DFT results

compound	space group	method	remark	enthalpy of formation [eV/atom]	lab value
Sc2Sn3N4	#164	SevenNet-0 (machine-learned potential)	-	-0.58	-
SrCuAs	I41md	GGA-PBEsol	-	-0.76	-
In4GaAs4Bi	R3m	r²SCAN	-	-0.31	-
TiMo2TaSi4	#25	BEEF-vdW	doubtful: it includes the strain energy of another functional's geometry	-0.30	-
fluorite-type SiO2	-	RPA@r2SCAN	-	-1.76	SiO2 (phase not stated): formation enthalpy = -911 kJ/mol
LaCoGa5	#123	GGA-PBEsol	-	-0.46	-
HfCrAl6	#123	r²SCAN	doubtful	-0.30	-
ZrSeS	#115	r²SCAN	-	-1.68	-